Li3NbO4 (I4/mmm), (100) surface plane, 10.2-Å-thick slab by HSE06 => computed energy band gap 3.00 eV
Y2ZnIn, film with its surfaces parallel to the (110) planes, ca. 8 Å thick by LDA => workfunction 3.95 eV
HgZn2S3 (R3), neutral mercury vacancy (site 2 of 2), pure-element reservoirs, 24-atom supercell by HSE06 (remark: doubtful: it includes the strain energy of another functional's geometry) => defect formation enthalpy ΔH_f 3.67 eV
AgCrTiS4 (P2), neutral S vacancy (next to 2 Ag, 1 Cr and 2 Ti), 28-atom cell, from the pure elements by HSE06 (remark: doubtful: it includes the strain energy of another functional's geometry) => defect formation enthalpy ΔH_f 2.07 eV
RbKMn2Cl6 (Cmmm) by PET-OMat-S (machine-learned potential) => VRH shear modulus G 15.29 GPa, Hill-averaged Young's modulus 39.59 GPa, highest zone-center phonon frequency of the computed cell 251.9 1/cm, energy of mixing ΔE_mix (reference states: KMnCl3 and RbMnCl3, both in space group P4/mbm) 2.066 meV per atom, Poisson's ratio (Hill) 0.295, longitudinal sound velocity v_l (polycrystalline) 4.283 km s⁻¹
L12 NbRu3, indium dopant on a niobium site, 1-in-8 replacement by PBEsol => electronic DOS in a window of about ±0.4 eV centered on the Fermi energy 1.142 states/eV per atom
V2MoS6 (C2/m), freestanding sheet, 1 ML by rVV10 => workfunction 5.81 eV
lacunar spinel Nb4GaS8, neutral niobium vacancy, 26-atom simulation cell by LDA => electronic DOS in a window of about ±0.4 eV centered on the Fermi energy 0.484 states/eV per atom
Ca2ZnNAs (P21/m), (010) surface plane, 5.7-Å-thick slab by N12 (remark: doubtful: it includes the strain energy of another functional's geometry) => surface energy per unit area 0.97 J m⁻²
AgCu9 (P4/m) by SevenNet-l3i5 (machine-learned potential) => elastic constant C44 59.93 GPa, Poisson's ratio (Hill) 0.382, longitudinal sound velocity v_l (polycrystalline) 4.540 km s⁻¹, polycrystalline transverse sound velocity 1.982 km s⁻¹, Θ_D (elastic) 287.5 K
Zr2Ta3Si4 (P21/c), neutral tantalum vacancy (14-fold site), pure-element reservoirs, 36-atom supercell by SevenNet-l3i5 (machine-learned potential) => defect formation enthalpy ΔH_f 2.80 eV
MnAg2Au6Cu2 (C2/m) by HISS (remark: doubtful: it includes the strain energy of another functional's geometry) => energy of mixing ΔE_mix (reference states: MnAu8Cu2 and MnAg8Cu2, both in space group C2/m) -16.25 meV per atom
CsCuSe4 (P212121), neutral cesium vacancy, pure-element reservoirs, 48-atom supercell by PBEsol (remark: doubtful) => defect formation enthalpy ΔH_f 3.00 eV
FeRh6Pt (P4/mmm), nickel dopant on an iron site, 1-in-4 replacement by PBEsol => ΔE_sub 0.42 eV
CaAlF6 (Fm-3m), (001) surface plane, 12.1-Å-thick slab by r2SCAN => average nearest-neighbour interatomic distance 1.844 Å, film thickness (nucleus to nucleus) 11.71 Å, shortest interatomic distance 1.785 Å
Ti5CrN6 (C2/m), (010) surface, 4.4 Å film by PBEsol (remark: not the ground state) => workfunction 3.48 eV
CuSn2 (Fm-3m), Pb substituting for Sn, 1 in 16 by mTASK (remark: doubtful) => electronic DOS in a window of about ±0.4 eV centered on the Fermi energy 0.422 states/eV per atom
L12-ordered Au3Cu, tantalum dopant on a gold site, 1-in-24 replacement by LDA (remark: doubtful: it includes the strain energy of another functional's geometry) => ΔE_sub 0.36 eV
RhCo3Sb12 (R-3), bismuth dopant on an antimony site (next to 1 Co, 1 Rh and 2 Sb), 1-in-24 replacement by MACE-MPA-0 (machine-learned potential) => ΔE_sub 0.46 eV
Ti2W2C3 (C2/m) by PBEsol+DMFT => highest long-lived on-site d-electron moment in the paramagnetic (PM) phase 0.000 Bohr magnetons, largest unscreened (instantaneous) d-shell local moment 1.528 Bohr magnetons, QP mass enhancement 1.027
MgCdTe2 (Cm) by sX-LDA => computed energy band gap 1.90 eV
RuPd2O6 (P-31m) by PBEsol+DMFT => highest long-lived on-site d-electron moment in the paramagnetic (PM) phase 1.669 Bohr magnetons, largest unscreened (instantaneous) d-shell local moment 2.075 Bohr magnetons
ScCoPtGa (F-43m), (110) surface plane, 4.3-Å-thick slab by r2SCAN => electronic DOS in a window of about ±0.2 eV centered on the Fermi energy 0.561 states/eV per atom, degree of spin polarisation around E_F -34.07 %, max. atomic spin moment m_s 1.256 Bohr magnetons
USn3 (P4/mmm), neutral tin vacancy (site 1 of 2), 32-atom host supercell, U-rich regime by PET-OMat-S (machine-learned potential) => defect formation enthalpy ΔH_f 0.51 eV